Relaxed structures from a DFT study of Si2H6 adsorbed on fluorinated rutile SnO2(110), with 4.7 terminal F and 4.7 bridging F per nm²

They can include metastable forms and reference structures, such as a clean host or a free molecule. Learned potentials proposed many of the starting structures, and made any amorphous part.

A slab (F24H6O84Si2Sn48), relaxed in r2SCAN+rVV10 with the first 78 atoms held:
164
Lattice="11.7086 0 0 4.0184 10.9974 0 0 0 35" pbc="T T F"
F 2.622 1.834 5.001
F 5.241 3.667 5.001
F 7.865 5.499 5.001
F 10.487 7.33 5.001
F 13.108 9.16 5.001
F 4.019 10.996 5
F 7.162 0.92 5.77
F 9.783 2.751 5.77
F 12.404 4.586 5.769
F 3.317 6.419 5.77
F 5.939 8.251 5.77
F 8.559 10.085 5.769
Sn 11.705 0.003 6.897
Sn 2.618 1.837 6.897
Sn 5.239 3.67 6.898
Sn 7.86 5.502 6.898
Sn 10.481 7.336 6.897
Sn 13.102 9.168 6.897
O 9.626 0.186 7.003
O 4.697 1.655 7.011
O 12.247 2.019 7.004
O 7.318 3.487 7.01
O 3.159 3.853 7.006
O 9.939 5.321 7.011
O 5.781 5.686 7.006
O 12.559 7.154 7.012
O 8.402 7.519 7.005
O 3.473 8.987 7.01
O 11.023 9.352 7.005
O 6.094 10.82 7.011
Sn 5.851 0.004 7.1
Sn 8.472 1.837 7.101
Sn 11.093 3.67 7.098
Sn 13.714 5.503 7.1
Sn 4.627 7.336 7.1
Sn 7.248 9.169 7.099
O 7.161 0.921 8.353
O 9.782 2.755 8.352
O 12.402 4.587 8.352
O 3.316 6.42 8.352
O 5.937 8.254 8.352
O 8.558 10.087 8.352
O 11.704 0.006 8.982
O 2.617 1.838 8.983
O 5.239 3.671 8.984
O 7.86 5.503 8.984
O 10.481 7.336 8.983
O 13.102 9.17 8.983
Sn 1.308 0.92 10.277
Sn 3.929 2.753 10.277
Sn 6.55 4.586 10.278
Sn 9.171 6.419 10.278
Sn 11.792 8.252 10.277
Sn 14.413 10.085 10.277
O 9.217 0.771 10.363
Sn 7.162 0.921 10.416
O 5.106 1.071 10.364
O 11.839 2.604 10.364
Sn 9.783 2.753 10.415
O 7.727 2.903 10.363
O 2.751 4.437 10.364
Sn 12.404 4.586 10.414
O 10.348 4.736 10.364
O 5.373 6.27 10.362
Sn 3.317 6.42 10.415
O 12.969 6.569 10.362
O 7.994 8.103 10.363
Sn 5.938 8.252 10.415
O 3.882 8.402 10.363
O 10.614 9.936 10.362
Sn 8.559 10.085 10.415
O 6.503 10.235 10.362
O 11.706 0.004 11.594
O 2.618 1.837 11.595
O 5.239 3.671 11.595
O 7.86 5.504 11.595
O 10.482 7.336 11.595
O 13.102 9.169 11.594
O 7.18 0.933 12.446
O 8.541 10.072 12.445
O 9.8 2.766 12.468
O 12.403 4.588 12.474
O 3.316 6.421 12.474
O 5.92 8.24 12.468
Sn 11.706 0.005 13.636
Sn 2.618 1.838 13.634
Sn 5.238 3.67 13.634
Sn 7.859 5.503 13.637
Sn 10.481 7.336 13.632
Sn 13.104 9.17 13.63
Sn 5.851 0.005 13.684
O 9.649 0.158 13.722
O 4.678 1.682 13.703
O 12.273 1.986 13.742
O 7.297 3.518 13.723
O 3.186 3.816 13.743
O 9.915 5.356 13.743
O 5.804 5.65 13.744
O 12.534 7.192 13.746
O 8.422 7.487 13.723
O 3.448 9.022 13.742
Sn 7.228 9.155 13.75
O 11.043 9.324 13.705
O 6.073 10.849 13.724
Sn 8.492 1.852 13.75
Sn 11.099 3.675 13.801
Sn 13.714 5.503 13.786
Sn 4.621 7.332 13.802
O 7.145 0.908 15.036
O 8.578 10.095 15.036
O 9.766 2.744 15.124
O 12.405 4.588 15.112
O 3.313 6.42 15.112
O 5.953 8.265 15.123
O 11.707 0.007 15.74
O 2.656 1.792 15.74
O 5.268 3.615 15.739
O 7.858 5.5 15.739
O 10.448 7.388 15.736
O 13.068 9.219 15.734
Sn 1.305 0.93 16.988
Sn 7.164 0.932 17.032
Sn 3.918 2.767 16.989
Sn 6.539 4.593 16.985
Sn 9.173 6.413 16.983
Sn 11.806 8.238 16.968
Sn 8.552 10.081 17.032
Sn 14.419 10.081 16.984
O 11.856 2.574 17.12
O 2.771 4.409 17.104
O 10.325 4.767 17.124
O 5.392 6.243 17.117
O 12.946 6.597 17.102
O 3.862 8.435 17.117
O 9.195 0.726 17.199
Sn 9.789 2.759 17.209
O 7.676 2.904 17.201
Sn 12.407 4.587 17.192
Sn 3.313 6.419 17.192
O 8.044 8.105 17.193
Sn 5.93 8.248 17.208
O 6.523 10.282 17.201
O 5.099 1.075 17.257
O 10.627 9.928 17.269
F 11.704 0.007 18.338
F 5.232 3.667 18.348
F 7.852 5.507 18.335
F 10.486 7.356 18.343
F 13.097 9.163 18.344
F 2.622 1.843 18.35
F 9.729 2.716 19.126
F 12.398 4.584 19.104
F 3.309 6.43 19.102
F 5.996 8.286 19.123
F 6.914 0.701 19.469
F 8.903 10.145 19.468
H 11.175 9.332 20.219
H 9.832 5.361 20.318
Si 10.262 10.467 20.285
H 11.711 6.782 20.972
H 9.449 7.566 21.229
Si 10.327 6.36 21.287
H 9.866 10.977 21.598
H 10.262 5.819 22.666

A slab (F24H6O84Si2Sn48), relaxed in r2SCAN+rVV10 with the first 78 atoms held:
164
Lattice="11.7086 0 0 4.0184 10.9974 0 0 0 35" pbc="T T F"
F 2.622 1.834 5.001
F 5.241 3.667 5.001
F 7.865 5.499 5.001
F 10.487 7.33 5.001
F 13.108 9.16 5.001
F 4.019 10.996 5
F 7.162 0.92 5.77
F 9.783 2.751 5.77
F 12.404 4.586 5.769
F 3.317 6.419 5.77
F 5.939 8.251 5.77
F 8.559 10.085 5.769
Sn 11.705 0.003 6.897
Sn 2.618 1.837 6.897
Sn 5.239 3.67 6.898
Sn 7.86 5.502 6.898
Sn 10.481 7.336 6.897
Sn 13.102 9.168 6.897
O 9.626 0.186 7.003
O 4.697 1.655 7.011
O 12.247 2.019 7.004
O 7.318 3.487 7.01
O 3.159 3.853 7.006
O 9.939 5.321 7.011
O 5.781 5.686 7.006
O 12.559 7.154 7.012
O 8.402 7.519 7.005
O 3.473 8.987 7.01
O 11.023 9.352 7.005
O 6.094 10.82 7.011
Sn 5.851 0.004 7.1
Sn 8.472 1.837 7.101
Sn 11.093 3.67 7.098
Sn 13.714 5.503 7.1
Sn 4.627 7.336 7.1
Sn 7.248 9.169 7.099
O 7.161 0.921 8.353
O 9.782 2.755 8.352
O 12.402 4.587 8.352
O 3.316 6.42 8.352
O 5.937 8.254 8.352
O 8.558 10.087 8.352
O 11.704 0.006 8.982
O 2.617 1.838 8.983
O 5.239 3.671 8.984
O 7.86 5.503 8.984
O 10.481 7.336 8.983
O 13.102 9.17 8.983
Sn 1.308 0.92 10.277
Sn 3.929 2.753 10.277
Sn 6.55 4.586 10.278
Sn 9.171 6.419 10.278
Sn 11.792 8.252 10.277
Sn 14.413 10.085 10.277
O 9.217 0.771 10.363
Sn 7.162 0.921 10.416
O 5.106 1.071 10.364
O 11.839 2.604 10.364
Sn 9.783 2.753 10.415
O 7.727 2.903 10.363
O 2.751 4.437 10.364
Sn 12.404 4.586 10.414
O 10.348 4.736 10.364
O 5.373 6.27 10.362
Sn 3.317 6.42 10.415
O 12.969 6.569 10.362
O 7.994 8.103 10.363
Sn 5.938 8.252 10.415
O 3.882 8.402 10.363
O 10.614 9.936 10.362
Sn 8.559 10.085 10.415
O 6.503 10.235 10.362
O 11.706 0.004 11.594
O 2.618 1.837 11.595
O 5.239 3.671 11.595
O 7.86 5.504 11.595
O 10.482 7.336 11.595
O 13.102 9.169 11.594
O 7.161 0.922 12.455
O 9.782 2.754 12.454
O 12.403 4.588 12.454
O 3.315 6.421 12.454
O 5.937 8.254 12.453
O 8.559 10.088 12.454
Sn 11.705 0.005 13.631
Sn 2.617 1.838 13.631
Sn 5.239 3.672 13.633
Sn 7.86 5.504 13.635
Sn 10.48 7.337 13.633
Sn 13.102 9.17 13.631
O 9.649 0.154 13.684
O 4.674 1.689 13.69
O 12.27 1.987 13.684
O 7.295 3.522 13.688
O 3.183 3.82 13.685
O 9.915 5.354 13.688
O 5.804 5.654 13.684
O 12.537 7.188 13.69
O 8.425 7.486 13.683
O 3.45 9.02 13.687
O 11.046 9.319 13.685
O 6.071 10.853 13.687
Sn 5.851 0.005 13.772
Sn 8.472 1.838 13.772
Sn 11.093 3.671 13.771
Sn 13.714 5.503 13.772
Sn 4.627 7.337 13.769
Sn 7.248 9.17 13.769
O 7.164 0.918 15.067
O 9.784 2.753 15.067
O 12.405 4.585 15.066
O 3.32 6.418 15.066
O 5.939 8.251 15.064
O 8.56 10.081 15.067
O 11.704 0.007 15.696
O 2.613 1.84 15.694
O 5.237 3.679 15.697
O 7.855 5.511 15.7
O 10.474 7.342 15.696
O 13.102 9.174 15.694
Sn 1.305 0.923 16.948
Sn 3.926 2.754 16.943
Sn 11.793 8.255 16.943
Sn 14.412 10.089 16.947
O 9.24 0.741 17.049
O 5.082 1.103 17.036
O 11.86 2.573 17.049
O 7.701 2.936 17.04
O 2.774 4.407 17.049
Sn 6.547 4.588 16.955
O 10.326 4.772 17.04
Sn 9.171 6.422 16.955
O 12.947 6.604 17.035
O 3.858 8.438 17.04
O 6.478 10.269 17.04
O 5.396 6.244 17.061
O 8.011 8.072 17.06
Sn 5.934 8.258 17.145
O 10.636 9.904 17.051
Sn 7.16 0.923 17.152
Sn 9.78 2.758 17.152
Sn 12.403 4.589 17.152
Sn 3.314 6.422 17.15
Sn 8.558 10.088 17.151
F 11.706 0.003 18.279
F 2.617 1.836 18.277
F 5.234 3.656 18.276
F 7.876 5.482 18.276
F 10.496 7.335 18.276
F 13.105 9.169 18.277
F 7.154 0.926 19.051
F 9.774 2.766 19.051
F 12.403 4.596 19.05
F 3.302 6.44 19.05
F 5.911 8.293 19.053
F 8.542 10.108 19.051
H 5.861 5.485 20.05
H 8.558 7.39 20.044
Si 5.93 6.209 21.347
Si 7.854 7.569 21.342
H 4.712 7.034 21.52
H 7.487 8.993 21.513
H 5.998 5.195 22.43
H 8.789 7.166 22.423

A slab (F24H6O84Si2Sn48), relaxed in r2SCAN+rVV10 with the first 78 atoms held:
164
Lattice="11.7086 0 0 4.0184 10.9974 0 0 0 35" pbc="T T F"
F 2.622 1.834 5.001
F 5.241 3.667 5.001
F 7.865 5.499 5.001
F 10.487 7.33 5.001
F 13.108 9.16 5.001
F 4.019 10.996 5
F 7.162 0.92 5.77
F 9.783 2.751 5.77
F 12.404 4.586 5.769
F 3.317 6.419 5.77
F 5.939 8.251 5.77
F 8.559 10.085 5.769
Sn 11.705 0.003 6.897
Sn 2.618 1.837 6.897
Sn 5.239 3.67 6.898
Sn 7.86 5.502 6.898
Sn 10.481 7.336 6.897
Sn 13.102 9.168 6.897
O 9.626 0.186 7.003
O 4.697 1.655 7.011
O 12.247 2.019 7.004
O 7.318 3.487 7.01
O 3.159 3.853 7.006
O 9.939 5.321 7.011
O 5.781 5.686 7.006
O 12.559 7.154 7.012
O 8.402 7.519 7.005
O 3.473 8.987 7.01
O 11.023 9.352 7.005
O 6.094 10.82 7.011
Sn 5.851 0.004 7.1
Sn 8.472 1.837 7.101
Sn 11.093 3.67 7.098
Sn 13.714 5.503 7.1
Sn 4.627 7.336 7.1
Sn 7.248 9.169 7.099
O 7.161 0.921 8.353
O 9.782 2.755 8.352
O 12.402 4.587 8.352
O 3.316 6.42 8.352
O 5.937 8.254 8.352
O 8.558 10.087 8.352
O 11.704 0.006 8.982
O 2.617 1.838 8.983
O 5.239 3.671 8.984
O 7.86 5.503 8.984
O 10.481 7.336 8.983
O 13.102 9.17 8.983
Sn 1.308 0.92 10.277
Sn 3.929 2.753 10.277
Sn 6.55 4.586 10.278
Sn 9.171 6.419 10.278
Sn 11.792 8.252 10.277
Sn 14.413 10.085 10.277
O 9.217 0.771 10.363
Sn 7.162 0.921 10.416
O 5.106 1.071 10.364
O 11.839 2.604 10.364
Sn 9.783 2.753 10.415
O 7.727 2.903 10.363
O 2.751 4.437 10.364
Sn 12.404 4.586 10.414
O 10.348 4.736 10.364
O 5.373 6.27 10.362
Sn 3.317 6.42 10.415
O 12.969 6.569 10.362
O 7.994 8.103 10.363
Sn 5.938 8.252 10.415
O 3.882 8.402 10.363
O 10.614 9.936 10.362
Sn 8.559 10.085 10.415
O 6.503 10.235 10.362
O 11.706 0.004 11.594
O 2.618 1.837 11.595
O 5.239 3.671 11.595
O 7.86 5.504 11.595
O 10.482 7.336 11.595
O 13.102 9.169 11.594
O 7.144 0.909 12.444
O 9.801 2.768 12.445
O 12.421 4.601 12.468
O 3.316 6.421 12.475
O 5.937 8.254 12.475
O 8.539 10.074 12.468
Sn 11.706 0.006 13.632
Sn 2.618 1.838 13.637
Sn 5.238 3.671 13.633
Sn 7.859 5.505 13.633
Sn 10.481 7.336 13.637
Sn 13.102 9.169 13.632
O 9.646 0.16 13.703
O 4.675 1.685 13.724
Sn 8.473 1.839 13.683
O 12.269 1.991 13.722
O 7.299 3.516 13.705
O 3.185 3.819 13.743
O 9.918 5.352 13.726
O 5.806 5.649 13.743
O 12.536 7.19 13.744
O 8.426 7.484 13.742
O 3.446 9.026 13.746
O 11.043 9.321 13.722
O 6.069 10.855 13.745
Sn 9.848 10.988 13.747
Sn 11.114 3.685 13.75
Sn 13.72 5.508 13.802
Sn 4.626 7.337 13.788
Sn 7.242 9.165 13.802
O 7.179 0.93 15.03
O 9.769 2.738 15.035
O 12.387 4.576 15.124
O 3.318 6.422 15.114
O 5.937 8.252 15.114
O 8.575 10.097 15.123
O 11.667 0.056 15.739
O 2.615 1.84 15.742
O 5.274 3.628 15.738
O 7.885 5.458 15.737
O 10.479 7.339 15.74
O 13.069 9.224 15.737
Sn 1.31 0.916 16.988
Sn 7.151 0.924 17.024
Sn 3.923 2.766 16.986
Sn 9.785 2.758 17.032
Sn 6.537 4.604 16.983
Sn 9.161 6.426 16.983
Sn 11.796 8.249 16.985
Sn 14.424 10.072 16.977
O 2.767 4.409 17.124
O 5.391 6.244 17.107
O 12.943 6.601 17.119
O 8.018 8.079 17.126
O 3.862 8.434 17.101
O 6.486 10.27 17.127
O 5.122 1.118 17.194
O 11.816 2.559 17.203
O 7.72 2.915 17.236
Sn 12.407 4.594 17.21
O 10.294 4.733 17.198
Sn 3.316 6.424 17.194
Sn 5.936 8.253 17.195
O 10.665 9.943 17.197
Sn 8.553 10.084 17.208
O 9.218 0.761 17.274
F 2.618 1.84 18.34
F 5.248 3.673 18.348
F 7.853 5.498 18.347
F 10.478 7.331 18.336
F 13.115 9.177 18.347
F 11.692 0.004 18.351
F 12.341 4.555 19.125
F 3.305 6.429 19.104
F 5.944 8.264 19.105
F 8.638 10.133 19.129
F 7.36 1.122 19.408
F 9.5 2.496 19.488
H 11.205 9.04 20.27
Si 8.636 1.437 20.358
H 9.432 0.221 20.513
H 8.167 2.154 21.542
Si 10.699 9.436 21.6
H 9.257 9.168 21.749
H 10.944 10.902 21.759
H 11.483 8.752 22.655

A slab (F24H6O84Si2Sn48), relaxed in r2SCAN+rVV10 with the first 78 atoms held:
164
Lattice="11.7086 0 0 4.0184 10.9974 0 0 0 35" pbc="T T F"
F 2.622 1.834 5.001
F 5.241 3.667 5.001
F 7.865 5.499 5.001
F 10.487 7.33 5.001
F 13.108 9.16 5.001
F 4.019 10.996 5
F 7.162 0.92 5.77
F 9.783 2.751 5.77
F 12.404 4.586 5.769
F 3.317 6.419 5.77
F 5.939 8.251 5.77
F 8.559 10.085 5.769
Sn 11.705 0.003 6.897
Sn 2.618 1.837 6.897
Sn 5.239 3.67 6.898
Sn 7.86 5.502 6.898
Sn 10.481 7.336 6.897
Sn 13.102 9.168 6.897
O 9.626 0.186 7.003
O 4.697 1.655 7.011
O 12.247 2.019 7.004
O 7.318 3.487 7.01
O 3.159 3.853 7.006
O 9.939 5.321 7.011
O 5.781 5.686 7.006
O 12.559 7.154 7.012
O 8.402 7.519 7.005
O 3.473 8.987 7.01
O 11.023 9.352 7.005
O 6.094 10.82 7.011
Sn 5.851 0.004 7.1
Sn 8.472 1.837 7.101
Sn 11.093 3.67 7.098
Sn 13.714 5.503 7.1
Sn 4.627 7.336 7.1
Sn 7.248 9.169 7.099
O 7.161 0.921 8.353
O 9.782 2.755 8.352
O 12.402 4.587 8.352
O 3.316 6.42 8.352
O 5.937 8.254 8.352
O 8.558 10.087 8.352
O 11.704 0.006 8.982
O 2.617 1.838 8.983
O 5.239 3.671 8.984
O 7.86 5.503 8.984
O 10.481 7.336 8.983
O 13.102 9.17 8.983
Sn 1.308 0.92 10.277
Sn 3.929 2.753 10.277
Sn 6.55 4.586 10.278
Sn 9.171 6.419 10.278
Sn 11.792 8.252 10.277
Sn 14.413 10.085 10.277
O 9.217 0.771 10.363
Sn 7.162 0.921 10.416
O 5.106 1.071 10.364
O 11.839 2.604 10.364
Sn 9.783 2.753 10.415
O 7.727 2.903 10.363
O 2.751 4.437 10.364
Sn 12.404 4.586 10.414
O 10.348 4.736 10.364
O 5.373 6.27 10.362
Sn 3.317 6.42 10.415
O 12.969 6.569 10.362
O 7.994 8.103 10.363
Sn 5.938 8.252 10.415
O 3.882 8.402 10.363
O 10.614 9.936 10.362
Sn 8.559 10.085 10.415
O 6.503 10.235 10.362
O 11.706 0.004 11.594
O 2.618 1.837 11.595
O 5.239 3.671 11.595
O 7.86 5.504 11.595
O 10.482 7.336 11.595
O 13.102 9.169 11.594
O 7.162 0.922 12.455
O 9.782 2.754 12.455
O 12.404 4.587 12.454
O 3.315 6.42 12.454
O 5.936 8.253 12.453
O 8.559 10.087 12.453
Sn 11.705 0.005 13.632
Sn 2.618 1.838 13.632
Sn 5.239 3.671 13.631
Sn 7.861 5.504 13.634
Sn 10.48 7.335 13.634
Sn 13.102 9.169 13.63
O 9.65 0.154 13.685
O 4.674 1.688 13.687
O 12.271 1.987 13.686
O 7.295 3.522 13.69
O 3.183 3.819 13.686
O 9.916 5.354 13.685
O 5.805 5.653 13.687
O 12.537 7.187 13.69
O 8.425 7.487 13.682
O 3.45 9.02 13.686
O 11.046 9.318 13.687
O 6.071 10.852 13.686
Sn 5.852 0.005 13.771
Sn 8.473 1.838 13.773
Sn 11.093 3.67 13.771
Sn 13.714 5.503 13.772
Sn 4.626 7.335 13.769
Sn 7.249 9.169 13.766
O 7.163 0.918 15.066
O 9.784 2.754 15.068
O 12.403 4.585 15.067
O 3.318 6.418 15.066
O 5.94 8.252 15.062
O 8.558 10.084 15.064
O 11.706 0.006 15.696
O 2.617 1.837 15.697
O 5.236 3.672 15.694
O 7.862 5.511 15.7
O 10.473 7.336 15.699
O 13.102 9.173 15.694
Sn 3.928 2.754 16.948
Sn 6.549 4.585 16.942
Sn 11.793 8.253 16.941
Sn 14.413 10.087 16.947
O 9.241 0.739 17.047
Sn 1.306 0.922 16.95
O 5.083 1.104 17.039
O 11.861 2.572 17.049
O 7.703 2.934 17.039
O 2.774 4.404 17.047
O 10.324 4.771 17.049
O 5.396 6.239 17.044
Sn 9.169 6.422 16.967
O 12.949 6.602 17.038
O 3.858 8.435 17.038
O 10.636 9.903 17.046
O 6.48 10.268 17.046
O 8.014 8.074 17.058
Sn 5.935 8.254 17.141
Sn 8.559 10.089 17.145
Sn 7.162 0.921 17.152
Sn 9.782 2.755 17.153
Sn 12.403 4.588 17.153
Sn 3.317 6.419 17.151
F 11.707 0.002 18.28
F 2.62 1.835 18.281
F 5.239 3.67 18.276
F 7.853 5.486 18.281
F 10.501 7.337 18.279
F 13.103 9.168 18.275
F 3.32 6.426 19.05
F 5.91 8.261 19.044
F 8.558 10.118 19.048
F 7.155 0.92 19.05
F 9.777 2.756 19.051
F 12.406 4.592 19.051
H 8.545 7.476 19.987
H 6.333 10.289 20.874
H 6.659 6.626 21.246
Si 7.852 7.505 21.303
Si 7.285 9.714 21.855
H 8.516 10.539 21.916
H 8.794 6.965 22.317
H 6.647 9.707 23.198

A slab (F24H6O84Si2Sn48), relaxed in r2SCAN+rVV10 with the first 78 atoms held:
164
Lattice="11.7086 0 0 4.0184 10.9974 0 0 0 35" pbc="T T F"
F 2.622 1.834 5.001
F 5.241 3.667 5.001
F 7.865 5.499 5.001
F 10.487 7.33 5.001
F 13.108 9.16 5.001
F 4.019 10.996 5
F 7.162 0.92 5.77
F 9.783 2.751 5.77
F 12.404 4.586 5.769
F 3.317 6.419 5.77
F 5.939 8.251 5.77
F 8.559 10.085 5.769
Sn 11.705 0.003 6.897
Sn 2.618 1.837 6.897
Sn 5.239 3.67 6.898
Sn 7.86 5.502 6.898
Sn 10.481 7.336 6.897
Sn 13.102 9.168 6.897
O 9.626 0.186 7.003
O 4.697 1.655 7.011
O 12.247 2.019 7.004
O 7.318 3.487 7.01
O 3.159 3.853 7.006
O 9.939 5.321 7.011
O 5.781 5.686 7.006
O 12.559 7.154 7.012
O 8.402 7.519 7.005
O 3.473 8.987 7.01
O 11.023 9.352 7.005
O 6.094 10.82 7.011
Sn 5.851 0.004 7.1
Sn 8.472 1.837 7.101
Sn 11.093 3.67 7.098
Sn 13.714 5.503 7.1
Sn 4.627 7.336 7.1
Sn 7.248 9.169 7.099
O 7.161 0.921 8.353
O 9.782 2.755 8.352
O 12.402 4.587 8.352
O 3.316 6.42 8.352
O 5.937 8.254 8.352
O 8.558 10.087 8.352
O 11.704 0.006 8.982
O 2.617 1.838 8.983
O 5.239 3.671 8.984
O 7.86 5.503 8.984
O 10.481 7.336 8.983
O 13.102 9.17 8.983
Sn 1.308 0.92 10.277
Sn 3.929 2.753 10.277
Sn 6.55 4.586 10.278
Sn 9.171 6.419 10.278
Sn 11.792 8.252 10.277
Sn 14.413 10.085 10.277
O 9.217 0.771 10.363
Sn 7.162 0.921 10.416
O 5.106 1.071 10.364
O 11.839 2.604 10.364
Sn 9.783 2.753 10.415
O 7.727 2.903 10.363
O 2.751 4.437 10.364
Sn 12.404 4.586 10.414
O 10.348 4.736 10.364
O 5.373 6.27 10.362
Sn 3.317 6.42 10.415
O 12.969 6.569 10.362
O 7.994 8.103 10.363
Sn 5.938 8.252 10.415
O 3.882 8.402 10.363
O 10.614 9.936 10.362
Sn 8.559 10.085 10.415
O 6.503 10.235 10.362
O 11.706 0.004 11.594
O 2.618 1.837 11.595
O 5.239 3.671 11.595
O 7.86 5.504 11.595
O 10.482 7.336 11.595
O 13.102 9.169 11.594
O 7.161 0.921 12.455
O 9.782 2.754 12.455
O 12.402 4.587 12.454
O 3.315 6.42 12.453
O 5.938 8.254 12.453
O 8.559 10.087 12.454
Sn 11.705 0.005 13.632
Sn 2.617 1.838 13.631
Sn 5.24 3.672 13.634
Sn 7.859 5.503 13.634
Sn 10.481 7.337 13.631
Sn 13.102 9.17 13.632
O 9.649 0.154 13.685
O 4.674 1.689 13.69
O 12.27 1.987 13.685
O 7.295 3.521 13.685
O 3.184 3.82 13.687
O 9.915 5.354 13.69
O 5.803 5.654 13.682
O 12.537 7.187 13.687
O 8.425 7.486 13.687
O 3.45 9.02 13.686
O 11.047 9.319 13.686
O 6.071 10.853 13.687
Sn 5.851 0.006 13.773
Sn 8.472 1.838 13.772
Sn 11.092 3.671 13.772
Sn 13.713 5.503 13.77
Sn 4.626 7.337 13.766
Sn 7.249 9.17 13.769
O 7.163 0.922 15.068
O 9.782 2.753 15.068
O 12.405 4.585 15.066
O 3.318 6.42 15.063
O 5.937 8.251 15.062
O 8.559 10.084 15.066
O 11.703 0.005 15.697
O 2.614 1.84 15.694
O 5.241 3.679 15.699
O 7.852 5.505 15.7
O 10.481 7.341 15.694
O 13.103 9.171 15.697
Sn 1.306 0.922 16.947
Sn 3.927 2.753 16.941
Sn 9.172 6.421 16.942
Sn 11.791 8.255 16.948
Sn 14.412 10.088 16.95
O 9.239 0.74 17.049
O 5.081 1.102 17.039
O 11.861 2.572 17.047
O 7.702 2.939 17.049
O 2.775 4.407 17.046
Sn 6.548 4.59 16.966
O 10.327 4.77 17.039
O 12.945 6.603 17.038
O 8.014 8.071 17.044
O 3.858 8.436 17.045
O 10.637 9.904 17.047
O 6.479 10.27 17.038
O 5.392 6.242 17.059
Sn 3.313 6.422 17.145
Sn 5.937 8.257 17.141
Sn 7.16 0.923 17.154
Sn 9.781 2.756 17.154
Sn 12.404 4.587 17.151
Sn 8.559 10.086 17.151
F 11.707 0.003 18.28
F 2.618 1.838 18.275
F 5.231 3.654 18.279
F 7.878 5.505 18.281
F 10.481 7.337 18.276
F 13.104 9.167 18.281
F 12.406 4.594 19.05
F 3.284 6.433 19.047
F 5.938 8.283 19.044
F 8.551 10.085 19.05
F 7.155 0.922 19.052
F 9.783 2.761 19.052
H 5.768 5.54 19.99
H 3.883 8.587 20.865
Si 5.974 6.204 21.306
H 7.21 7.021 21.252
Si 4.093 7.498 21.849
H 2.895 6.627 21.911
H 6.152 5.136 22.323
H 4.316 8.099 23.19
